Crystal  Symmetry  Functional  Remark  net magnetic moment μ [μ_B/atom]
orthorhombic GeO$_8$Ti$_3$  C222  r2SCAN  -  0.00
hexagonal tungsten monosulfide  P6$_3$/m  r2SCAN+D4  -  0.00
tetragonal As$_4$CdGa$_2$Si  I-4  r2SCAN+rVV10  -  0.00
rhombohedral Te$_8$Ti$_5$  R3  PBEsol  -  0.00
CdZnO(OH)F  R-3m  HSE06+D3  -  0.00
tetragonal AuRhTa$_2$  P4/nmm  r2SCAN  -  0.00
orthorhombic I$_2$Mn$_{10}$Pd$_{33}$Rh  Amm2  r2SCAN  the magnetic order is undecided  0.04
tetragonal GaHfPt$_5$  P4/mmm  r2SCAN  -  0.00
orthorhombic IrNNa$_2$  Cmcm  r2SCANh  -  0.00
orthorhombic Hf$_9$Si$_{10}$V$_{11}$  Pmm2  r2SCAN  -  0.00
orthorhombic nickel monophosphide  Cmc2$_1$  r2SCAN  -  0.00
orthorhombic N$_5$Ti$_4$V  Immm  r2SCAN  -  0.00
ZnMoSi2N4Cl2  Pc  HSE06  -  0.00
half-Heusler GeNiZr  F-43m  r2SCAN  -  0.00
orthorhombic CaGaI$_3$  Pnma  r2SCAN  -  0.00
tetragonal BaPdSe  I4/mmm  r2SCAN  -  0.00
Ga2AlP3  P3m1  r2SCAN  -  0.00
rhombohedral CsIn$_6$Sc$_7$Te$_{14}$  R-3  r2SCAN+rVV10  -  0.00
triclinic HgO$_{32}$Ti$_{15}$  P-1  r2SCANh  -  0.00
orthorhombic Pt$_4$Sn  Cmmm  r2SCAN  -  0.00
tetragonal AlNOZn  P4$_2$/m  r2SCAN  -  0.00
orthorhombic cesium tungstate  Fmm2  r2SCAN+rVV10  -  0.00
monoclinic BaO$_5$Sn$_2$  C2/c  HSE06  -  0.00
monoclinic Nb$_2$Ta$_5$Te  P2$_1$/c  r2SCAN  -  0.00